rVV10 predicts that AuSe6Br2 in P-1, no. 2 (remark: doubtful: the average over energy may be far from the value at the Fermi level itself, and can even change the other way) has an average DOS within approximately ±0.4 eV of the Fermi level of 0.331 states/eV per atom.